r²SCAN+rVV10 run on individual manganese atom adsorbed on the (111) surface of copper under an equibiaxial compressive strain of 1.5% (remark: this method missed its lab check on metal adatoms) finished: adsorption energy relative to the free atom (negative = bound) = -2.677 eV
r²SCAN+rVV10 run on isolated titanium adatom on the (110) surface of tungsten subjected to 1.5% tensile biaxial strain (remark: this method missed its lab check on metal adatoms) finished: adsorption energy relative to the free atom (negative = bound) = -5.260 eV
RPBE run on lone Pb ad-atom on Rh(100) (remark: the same calculation in r2SCAN+rVV10 missed its lab check on metal adatoms) finished: adsorption energy relative to the free atom (negative = bound) = -4.162 eV
RPBE run on single cobalt adatom on Al(111) whose surface layer is a quarter Sn (remark: the same calculation in r2SCAN+rVV10 missed its lab check on metal adatoms; the adatom is metastable, as it's lower once it enters or rearranges the surface; functionals disagree on its spin; the added element's arrangement is assumed) finished: adsorption energy relative to the free atom (negative = bound) = -3.610 eV
r²SCAN+rVV10 run on single antimony adatom on the silicon (100)-(2×1) surface with one hydrogen atom bonded to every dimer atom (remark: not checked against measurements) finished: adsorption energy relative to the free atom (negative = bound) = -2.140 eV
RPBE run on isolated nickel adatom on the (110) surface of tantalum subjected to 3% tensile biaxial strain (remark: the same calculation in r2SCAN+rVV10 missed its lab check on metal adatoms) finished: adsorption energy relative to the free atom (negative = bound) = -4.524 eV
r²SCAN+rVV10 run on a single Ti adatom on bare TiN(111), ending in Ti (remark: this method missed its lab check on metal adatoms; the slab's magnetism may be an artefact) finished: adsorption energy relative to the free atom (negative = bound) = -4.416 eV
GGA-PBEsol run on a single Ta adatom on Pt(111) under 3% of biaxial tension (remark: the same calculation in r2SCAN+rVV10 missed its lab check on metal adatoms) finished: adsorption energy relative to the free atom (negative = bound) = -9.290 eV
r²SCAN+rVV10 run on a single Co adatom on Mo(110) with Pb in a quarter of its top layer (remark: this method missed its lab check on metal adatoms; the adatom is metastable, as it's lower once it enters or rearranges the surface; the added element's arrangement is assumed) finished: adsorption energy relative to the free atom (negative = bound) = -3.696 eV
RPBE run on lone B ad-atom on Pd(111) (remark: not checked against measurements; the slab's magnetism may be an artefact) finished: adsorption energy relative to the free atom (negative = bound) = -6.090 eV
GGA-PBEsol run on lone tungsten adatom on a pseudomorphic Ru monolayer film on Ir(111) (remark: the same calculation in r2SCAN+rVV10 missed its lab check on metal adatoms; the added element's arrangement is assumed) finished: adsorption energy relative to the free atom (negative = bound) = -8.200 eV
HSE06+D3(BJ)//r²SCAN+rVV10 run on Fe adatom on bare InP(110) (remark: the same calculation in r2SCAN+rVV10 missed its lab check on metal adatoms; the adatom is metastable, as it's lower once it enters or rearranges the surface; it lies within the top layers, so is no ordinary adatom; D3's coefficients switch near this geometry; functionals disagree on its spin) finished: adsorption energy relative to the free atom (negative = bound) = -2.009 eV